Simulation summary

ScInYGaN4 in P2/m by PET-OMat-S (machine-learned potential) -> VRH shear modulus G 100.1 GPa, aggregate Young's modulus Y (VRH) 248.2 GPa
TiZr2S6 in Immm by PBE -> total magnetic moment per atom 0.0 μB/atom